| compound | space group | theory | average distance from the Mg site to its first coordination shell [angstrom] |
|---|---|---|---|
| monoclinic Mg₄Bi₃SbO₁₄ | C2/m | DFT (r2SCAN) | 2.296 |